r2SCAN+D3(BJ)-ATM predicts that a neutral Zr vacancy (V_Zr) (13-fold site) in S1 Zr3 (P1, No. 1) (supercell size: 32 atoms, chemical potential limit: S-rich) has a formation energy of 0.64 eV.
GGA-PBEsol gives neutral Cu at an interstitial site (Cu_i) in As2 In5 N2 P1 (Cm, No. 8) (relative to the pure elements, supercell of 30 atoms) a formation energy of 0.61 eV.